First-principles data

| compound | symmetry | system | functional | formation energy from the elements [eV per atom] |
|---|---|---|---|---|
| Ti2CO2 | Cmmm, #65 | - | r2SCAN+rVV10 | -2.39 |
| Ge3O5 | P21/c, #14 | - | DFT (r2SCAN) | -1.67 |
| In4As2S3 | Cmc21, #36 | - | r2SCAN+rVV10 | -0.53 |
| CuGaVO5 | Pnma | - | r2SCAN+U | -1.88 |
| Mn7Rh8S | Pm-3m, #221 | - | r2SCAN+rVV10 | -0.39 |
| Ti2MoAs5 | C2/m | - | r2SCAN+rVV10 | -0.54 |
| BaIr2O5 | P-1, #2 | - | r2SCANh | -1.44 |
| HfNi3B2 | P6/mmm, #191 | - | DFT (r2SCAN) | -0.47 |
| GeTeSe | P21/m, #11 | - | r2SCAN+rVV10 | -0.04 |
| ScAlSe3 | P21/m, #11 | without spin polarization | r2SCAN+rVV10 | -1.47 |
| Li3WO4(OH) | Cc, #9 | - | DFT (r2SCAN) | -2.16 |
| Mo3Fe2 | P4/m, #83 | - | DFT (r2SCAN) | 0.37 |
| Pt3Se2 | P21/m, #11 | - | r2SCAN+rVV10 | -0.23 |
| BaZrSe3 | Pnma | - | r2SCAN+rVV10 | -1.96 |
| Sc2HfSi | I41, #80 | - | DFT (r2SCAN) | -0.51 |
| Nb2O3 | R-3 | - | DFT (r2SCAN) | -2.59 |